{"compound": "FeCo4Pt6Mn", "space_group": "Pmm2", "method": "HSE06", "remark": "doubtful: it relaxed to a cell whose proportions differ from the given one's by over 8%", "computed band gap [eV]": 0.00}
{"compound": "HfLi2F6", "space_group": "P-31m, trigonal", "system": "at 9 GPa", "method": "QSGW", "computed band gap [eV]": 14.03}
{"compound": "SnTiBa2S6", "space_group": "P4mm, tetragonal", "system": "-0.8% biaxial strain in the (001) plane", "method": "HSE06", "computed band gap [eV]": 0.57}
{"compound": "Fe4CoZn5", "space_group": "P4/mmm", "method": "PBEsol+SOC", "computed band gap [eV]": 0.00}
{"compound": "PbTa3C", "space_group": "Cmcm, orthorhombic", "method": "HSE06", "computed band gap [eV]": 0.00}
{"compound": "InAu2Ce", "space_group": "Fm-3m, cubic", "method": "PBEsol", "computed band gap [eV]": 0.00}
{"compound": "MgCu2SiSSe3", "space_group": "Cm, monoclinic", "method": "r²SCAN", "computed band gap [eV]": 1.47}
{"compound": "BeZnSeTe", "space_group": "R3m", "method": "evGW0@r2SCAN", "computed band gap [eV]": 3.01}
{"compound": "Fe2Ni3Ge", "space_group": "P-3m1", "method": "r²SCAN", "computed band gap [eV]": 0.00}
{"compound": "Y4OTe5", "space_group": "C2/m", "method": "HISS", "remark": "doubtful: it relaxed to a cell whose proportions differ from the given one's by over 8%", "computed band gap [eV]": 1.12}
{"compound": "WTa3Si2C6", "space_group": "P3m1, trigonal", "method": "r2SCAN+rVV10", "computed band gap [eV]": 0.00}
{"compound": "CuSnCl3", "space_group": "Pm", "method": "RS-DDH", "computed band gap [eV]": 4.04}
{"compound": "Ni3Tl2SeS", "space_group": "R3m", "method": "PBEsol+DMFT", "computed band gap [eV]": 0.00}
{"compound": "AsSbSeTe2", "space_group": "C2", "system": "at 3 GPa", "method": "HSE06", "computed band gap [eV]": 0.00}
{"compound": "CaGeO3 wollastonite", "space_group": "P-1, triclinic", "system": "+1.6% biaxial strain in the (001) plane", "method": "LDA", "computed band gap [eV]": 3.35}
{"compound": "RbZn2Cl5", "space_group": "C2", "method": "HSE06", "computed band gap [eV]": 5.67}
{"compound": "Cd2MgCl6", "space_group": "C2/m, monoclinic", "method": "evGW0@r2SCAN", "computed band gap [eV]": 6.47}
{"compound": "Al3PdRh2Zr3", "space_group": "P-62m, hexagonal", "method": "HSE06", "computed band gap [eV]": 0.00}
{"compound": "Al5AgTi4", "space_group": "P4/mmm, tetragonal", "system": "+2.4% uniaxial strain along [001]", "method": "HSE06", "computed band gap [eV]": 0.00}
{"compound": "6H hexagonal perovskite Ta2SrBa3O9", "method": "r²SCAN", "computed band gap [eV]": 4.63}
{"compound": "AgRh7", "space_group": "Fm-3m, cubic", "system": "+1.2% biaxial strain in the (001) plane", "method": "HSEsol", "computed band gap [eV]": 0.00}
{"compound": "TiLaNO2", "space_group": "Pmma, orthorhombic", "method": "r²SCAN", "computed band gap [eV]": 1.14}
{"compound": "NiMnCoFe3", "space_group": "P4mm, tetragonal", "system": "+0.8% biaxial strain in the (001) plane", "method": "PBEsol", "computed band gap [eV]": 0.00}
{"compound": "Ca2SnGeO6", "space_group": "I4/m", "method": "evGW@r2SCAN", "computed band gap [eV]": 5.10}